DFT results

Task: estimate the r2SCAN+U result for indium rhodium molybdenum oxide (In11RhMo12O48) in Cmmm.
Answer: crystallographic density Dx 6.34 g/cm^3 and energy above the lowest-energy combination of other phases 8 meV/atom

Task: estimate the DFT (r2SCAN) result for the (1 -1 1) intermetallic MnFe4Ga surface in P-1.
Answer: work function Φ 4.06 eV

Q: What does r2SCAN+rVV10 give for BaGe7N10 in Pc?
A: The bulk elastic modulus is 127 GPa.

Task: estimate the r2SCAN+U result for sodium neptunium oxide (Na4NpO5) in I4/m.
Answer: largest atom-resolved magnetic moment 1.02 μ_B, magnetization 0.00 T and energy by which FM order is favored over the best competing order -3 meV per magnetic atom